Computed values

According to r²SCAN, Pd2ZnP (Pmn21) has a shear elastic modulus of 45 GPa and an elastic modulus (E) of 123 GPa.

At the DD-r²SCANH level, Li4Si3O8 (I-4) shows a lowest direct band-to-band transition energy minus band gap in DD-r2SCANH of 0.38 eV.